formula	space group	system	method	remark	result
NbMoSiC3	P3m1	P3m1 order with 43% unlike pairs	PET-OMat-S (machine-learned potential)	doubtful: a label or description may not fit the structure that was computed	energy relative to the P3m1 order with 14% unlike pairs -11.87 meV/atom
Ti<sub>3</sub>HfC<sub>4</sub>	Cmmm, orthorhombic	(001) in-plane biaxial strain of -3%, no out-of-plane cell relaxation	TM	-	density of states within about 0.2 eV of the Fermi level 0.142 states/eV per atom; energy relative to the unstrained cell 41.71 meV/atom; mean in-plane stress, positive in tension -21.97 GPa
Hf2IrRhPd2Ga2	P-4m2	-	DFT (PBEsol)	-	formation energy -0.78 eV per atom
BaNbSbO<sub>6</sub>	P312, trigonal	-	DFT (r2SCAN)	-	formation energy -2.62 eV per atom
fcc Ar	Fm-3m, cubic	-	HSE06+D3	-	volume 44.4 Å³ per atom
Sc<sub>4</sub>Ga<sub>3</sub>Ge	Pmm2, orthorhombic	-	DFT (r2SCAN)	-	density of states within about 0.2 eV of the Fermi level 0.733 states/eV per atom
Sc<sub>2</sub>MnTeO<sub>8</sub>	Cmmm, orthorhombic	ferromagnetically ordered	TPSSh	-	largest spin moment on one atom 2.854 μB; median energy of the optical transitions 7.490 eV
KCd<sub>2</sub>Hg<sub>2</sub>As<sub>3</sub>	R-3m, rhombohedral	-	vdW-DF-cx	-	density of states within about 0.2 eV of the Fermi level 0.059 states/eV per atom
TaMo2	P63/mmc	on the lattice of TaCr2	vdW-DF3-opt1	-	density of states within about 0.4 eV of the Fermi level 0.915 states/eV per atom
Pb<sub>2</sub>Cd<sub>2</sub>SSe<sub>3</sub>	Cm, monoclinic	3 GPa	DFT (r2SCAN)	-	volume 24.3 Å³ per atom
Ga2Al4P5As	Cm	-	HSE06@PBE	-	calculated smallest direct gap 2.352 eV
LaPtAu<sub>2</sub>	C2/c, monoclinic	4.5 GPa	DFT (r2SCAN)	-	longest distance from Pt to its first shell of neighbours 3.069 Å; change in volume -3.580 %